MoIrO5 (space group No. 38), neutral V_Mo, +1.2% biaxial strain in the (001) plane of the ordered structure, 28-atom supercell
functional: GGA-PBE
electronic density of states near the Fermi level (within about 0.4 eV): 0.477 states/eV per atom

GeSi4C4Sn (space group Cm), neutral C interstitial, 30-atom cell
functional: TPSS
electronic density of states near the Fermi level (within about 0.4 eV): 0.054 states/eV per atom